Computed values

Boltzmann equation in r2SCAN predicts that stannite CuZn2InS4 (I-42m) has a r2SCAN BTE coherent share of κ_lat at 300 K of 1.00 %, a lattice thermal conductivity anisotropy ratio κ_max/κ_min at 300 K (BTE, r2SCAN) of 1.01, a lowest directional κL at 300 K (r2SCAN, phonon BTE) of 13.44 W/(m·K), a mean phonon Γ/ω at 300 K (r2SCAN BTE) of 1.50 % and a directionally averaged lattice contribution to the thermal conductivity at 300 K (DFT, r2SCAN) of 13.6 W/(m·K).
Boltzmann equation in r2SCAN+rVV10 gives pyrite-type MgSe2 a r2SCAN BTE coherent share of κ_lat at 300 K of 1.83 %, a lattice thermal conductivity anisotropy ratio κ_max/κ_min at 300 K (BTE, r2SCAN) of 1.00, a lowest directional κL at 300 K (r2SCAN, phonon BTE) of 7.40 W/(m·K), a mean phonon Γ/ω at 300 K (r2SCAN BTE) of 1.13 %, a κl,avg (300 K, phonon BTE, r2SCAN) of 7.40 W/(m·K) and an average lattice thermal conductivity at 300 K for a grain size of 20 nm (r2SCAN+rVV10) of 2.67 W/(m·K).